low-density a-InGaZnO$_{4}$ (ρ = 5.53 g/cm³), Zn atom (bonded to 4 O; 3.47 Å from the defect) at an O vacancy holding two H (charge 0; as two H on metals; the missing O was bonded to 1 In and 2 Ga; nearest metals Ga at 1.6 Å, In at 2.2 Å, Ga at 2.5 Å, Zn at 2.9 Å and Ga at 3.6 Å) | DFT (r2SCAN) (remark: not checked against measurements; a learned potential made the glass; with the core hole its sign may differ) | initial-state Zn 1s binding-energy shift (relative to its element's mean in the defect-free film): -0.23 eV | initial-state Zn 1s binding-energy shift (relative to the same atom without the defect): 0.04 eV